{"formula": "tetragonal LaMgGe (101) surface", "sg": "P4/nmm", "case": "La-terminated, with Mg beneath", "xc": "r²SCAN", "specific surface energy [J m-2]": 1.07}
{"formula": "orthorhombic TmPdAl (100) surface", "sg": "Pnma", "case": "Tm-terminated, with Al beneath", "xc": "r²SCAN", "specific surface energy [J m-2]": 1.52}
{"formula": "cubic Li2PtSb (100) surface", "sg": "F-43m", "case": "terminated by a half-occupied layer of LiSb, with LiPt beneath", "xc": "r²SCAN", "specific surface energy [J m-2]": 0.89}
{"formula": "orthorhombic Pd2As (100) surface", "sg": "Cmc21", "case": "Pd2As-terminated, with Pd2As beneath", "xc": "r²SCAN", "specific surface energy [J m-2]": 1.07}
{"formula": "tetragonal Cu2CdSiSe4 (001) surface", "sg": "I-42m", "case": "terminated by a half-occupied layer of Cu, with 2 Se beneath", "xc": "r²SCAN", "specific surface energy [J m-2]": 0.30}
{"formula": "rock-salt LaSe", "sg": "Fm-3m", "case": "(111) surface, ending in half a plane of Se over La", "xc": "r2SCAN+rVV10", "specific surface energy [J m-2]": 1.27}
{"formula": "monoclinic BaLaBS4 (10-1) surface", "sg": "P21/m", "case": "La-terminated, with 2 S beneath", "xc": "r²SCAN", "specific surface energy [J m-2]": 0.48}
{"formula": "orthorhombic YF3", "sg": "Pnma", "case": "(101) surface, ending in F over F", "xc": "r²SCAN", "specific surface energy [J m-2]": 0.65}
{"formula": "SrGeOSe2", "sg": "P212121", "case": "(011) surface, ending in Sr over Se", "xc": "r²SCAN", "specific surface energy [J m-2]": 0.58}
{"formula": "trigonal Mg2Pd3Cu (10-10) surface", "sg": "P-3m1", "case": "terminated by a half-occupied layer of PdCu, with MgPd beneath", "xc": "r²SCAN", "specific surface energy [J m-2]": 1.51}
{"formula": "beta-tungsten monoboride (001) surface", "sg": "Cmcm", "case": "terminated by a half-occupied layer of WB, with WB beneath", "xc": "r²SCAN", "specific surface energy [J m-2]": 3.51}
{"formula": "tetragonal YbAg2 (101) surface", "sg": "I4/mmm", "case": "Ag-terminated, with Yb beneath", "xc": "r²SCAN", "specific surface energy [J m-2]": 1.11}